DFT results

Within MACE-MPA-0 (machine-learned potential), Y2Mo2O7 [Fd-3m] (+2% biaxial strain in the (001) plane) is found to have an energy relative to the unstrained cell of 9.181 meV/atom and a mean in-plane stress, positive in tension of 5.641 GPa.